When chalcopyrite CuGaTe2 (I-42d) is calculated with HSE, the total magnetic moment per atom is 0.00 μB per atom.
When InSbTe$_3$ (R3m) is calculated with HSEsol, the total (electronic + ionic) dielectric constant is 83.8.
We ran HSE on NaMg$_2$Al$_6$VSi$_6$O$_{19}$(BO$_3$)$_3$(OH)$_3$ (Cm) and found that its calculated bandgap energy is 3.26 eV.
When Y$_3$GaS$_6$ (Cmc2$_1$) is calculated with r2SCAN+rVV10, the cell volume per atom is 22.6 A^3/atom.
We ran r2SCAN+rVV10 on CdZnTeSe(11$\bar{2}$0) surface (R3m) and found that its γ$_{surf}$ is 0.45 J/m2.
We ran G0W0 from r2SCAN on NaNb$_5$Se$_8$ (C2/m) and found that its G0W0/r2SCAN relative band narrowing at E$_F$ is -2 %, its occupied band width W$_{occ}$ (G0W0 starting from r²SCAN) is 6.81 eV and its quasiparticle renormalization factor Z at E$_F$ from G₀W₀ on top of r²SCAN is 0.664.
We ran HSE on CaMgSiO$_4$ olivine and found that its calculated direct gap E$_g$^dir is 6.52 eV, its mass density is 3.05 g/cm³ and its energy above the lowest-energy combination of other phases is -17 meV atom⁻¹. In experiments on CaMgSiO4 (Pnma), the density is 3.046 g/cm³ (monticellite, 298 K).
When YScSe$_3$ (Pnma) is calculated with DD-r2SCANH with spin-orbit coupling, the E$_g$^dir − E$_g$ (DD-r2SCANH) is 0.17 eV.
We ran r²SCAN on Ba$_2$FeO$_4$ (P2$_1$/c) and found that its total magnetic moment per atom is 0.00 μB per atom.
When Sn$_4$As$_3$ (R$\bar{3}$m) is calculated with phonons alone in r2SCAN, at 300 K, the electron MFP at 300 K from r²SCAN is 8.6 nm.
We ran r2SCAN+rVV10 on RbIn3S5 (P2/m) and found that its modulus of rigidity (G) is 20 GPa and its Young's modulus of elasticity is 52 GPa.
When Mg$_6$Se$_5$S (C2/m) is calculated with r²SCAN, the cell volume per atom is 19.9 A^3/atom.
We ran r²SCAN on Y$_3$RuO$_6$ (R$\bar{3}$) and found that its r2SCAN BTE mean free path Λ$_{50}$ at 50% thermal conductivity accumulation at 300 K is 71.1 nm and its four-phonon scattering fraction for heat-carrying modes at 300 K from the Boltzmann transport equation with r2SCAN is 3.7 %.
We ran r2SCAN+rVV10 on Dy$_3$Pd$_2$In$_3$ (Cmcm) and found that its width of the spectral range with hyperbolic behavior is 0.00 eV, its chroma C* is 6, its CIELAB lightness is 76.8, its a* value is -1, its b* value is 6 and its lowest of the three principal plasma energies is 2.40 eV.
When PbTi$_3$O$_7$ (P2$_1$/m) is calculated with r2SCANh, the calculated bandgap energy is 3.17 eV.
We ran r²SCAN on PbTi$_2$O$_6$ (Pbcn) and found that its calculated Kane energy at the minimum direct band gap is 0.03 eV.